When W(B) in c-BN is calculated with G₀W₀@r²SCAN + r²SCAN relaxation energies (remark: spin-orbit coupling matters here, and is left out; less sure for a partly filled d or f shell; a charge may not be stable; an unsure finite-size correction; the host's gap may be too narrow; not converged with the cell's size; not checked against measurements), the (+3/+2) triple donor level above the valence band is 0.37 eV.